According to r²SCAN, YBi2OsO7 [Amm2] has an E_form of -1.85 eV per atom.